DFT results

PBEsol run on Hg2Zn3Se5 (space group Cm, No. 8), neutral Se(i), 30-atom cell, μi = μi(pure element) finished: E_f = 1.7 eV
SevenNet-l3i5 (machine-learned potential) run on In4GaAlN6 (space group R3, No. 146), neutral V(In) (site 2 of 2), 24-atom cell, μi = μi(pure element) finished: E_f = 5.8 eV